{"formula": "orthorhombic VCu2", "sg": "Cmcm", "case": "at the lattice parameters of VAu2", "xc": "PBEsol", "magnetic moment [μB per atom]": 0.0}
{"formula": "NbVF6", "sg": "I4/mmm", "xc": "BLYP", "magnetic moment [μB per atom]": 0.0}
{"formula": "tetragonal manganese diantimonide", "sg": "I4/mcm", "xc": "LDA (VWN)", "magnetic moment [μB per atom]": 1.0}
{"formula": "cubic CoAl7", "sg": "Fm-3m", "case": "at the lattice parameters of CoPd7", "xc": "HSE06", "magnetic moment [μB per atom]": 0.2}
{"formula": "PtFe3", "sg": "R-3m", "xc": "PBEsol+SOC", "magnetic moment [μB per atom]": 2.1, "experiment": "PtFe3 (Cu3Au type, Pm-3m): saturation moment per atom 2.24 μB (0 K, ordered state)"}
{"formula": "tetragonal TiNiIrSn", "sg": "I-4m2", "case": "at the lattice parameters of TiIrRhSn", "xc": "AM05", "magnetic moment [μB per atom]": 0.2}
{"formula": "MnFe2ZnN", "sg": "P4/mmm", "case": "+2% biaxial strain in the (110) plane", "xc": "PBEsol+SOC", "magnetic moment [μB per atom]": 1.4}
{"formula": "R-phase bismuth ferrite", "case": "biaxial ε_∥ = -2%, (0001) plane", "xc": "SCAN+rVV10", "magnetic moment [μB per atom]": 0.0, "experiment": "BiFeO3 (perovskite): saturation moment per atom 0.01 μB (in a saturating field, 5 K, weak ferromagnetism of canted antiferromagnet, epitaxial film, SQUID magnetometry)"}
{"formula": "Na3MnH6", "sg": "R-3", "case": "-1.2% biaxial strain in the (11-20) plane", "xc": "r²SCAN+rVV10", "magnetic moment [μB per atom]": 0.2}
{"formula": "tetragonal NiPt", "sg": "P4/mmm", "case": "at the lattice parameters of RuPt", "xc": "AM05", "magnetic moment [μB per atom]": 0.6, "experiment": "unstrained NiPt (disordered, Fm-3m): saturation moment per atom 0.25 μB (disordered, vibrating sample magnetometer)"}
{"formula": "Mg5VO6", "sg": "C2/m", "xc": "LDA", "magnetic moment [μB per atom]": 0.2}
{"formula": "rhombohedral Bi2CrInO6", "sg": "R3", "xc": "r²SCAN+rVV10", "magnetic moment [μB per atom]": 0.3}
{"formula": "monoclinic Gd3Cu2AgO6", "sg": "C2/m", "xc": "HSE06", "magnetic moment [μB per atom]": 1.8}
{"formula": "tetragonal VFe2ZnN", "sg": "P4/mmm", "xc": "SCAN", "remark": "not the ground state", "magnetic moment [μB per atom]": 1.1}
{"formula": "1T-manganese diselenide", "sg": "P-3m1", "xc": "r2SCAN", "magnetic moment [μB per atom]": 1.0, "experiment": "MnSe2 (P-3m1): saturation moment per atom 1.3 μB (monolayer, film, approximate, MBE-grown on GaSe-seeded GaAs)"}
{"formula": "rhombohedral Sr2LaRuO6", "sg": "R-3", "xc": "rSCAN", "remark": "not the ground state", "magnetic moment [μB per atom]": 0.3}
{"formula": "tetragonal CrFe5Ir2N2", "sg": "I4/mmm", "xc": "HSE06", "remark": "doubtful", "magnetic moment [μB per atom]": 1.4}
{"formula": "BaIrSiO6", "sg": "P312", "case": "-1% uniaxial strain along [11-20]", "xc": "r²SCAN+rVV10", "magnetic moment [μB per atom]": 0.3}
{"formula": "Ti2MnFeRu4", "sg": "I4/mmm", "xc": "HSE06", "magnetic moment [μB per atom]": 0.9}
{"formula": "tetragonal ZrWCoSi2", "sg": "I-4m2", "xc": "HSE06", "magnetic moment [μB per atom]": 0.6}
{"formula": "rutile vanadium dioxide", "case": "biaxial ε_∥ = +1.5%, (110) plane", "xc": "HSEsol", "magnetic moment [μB per atom]": 0.3}
{"formula": "hexagonal VPtGa", "sg": "P-62m", "xc": "LDA", "magnetic moment [μB per atom]": 0.0}
{"formula": "cubic MoFeCoSi", "sg": "F-43m", "xc": "r²SCAN+rVV10", "magnetic moment [μB per atom]": 0.7}
{"formula": "hexagonal Mo2Co3Pt", "sg": "P-6m2", "xc": "HSE06", "magnetic moment [μB per atom]": 1.1}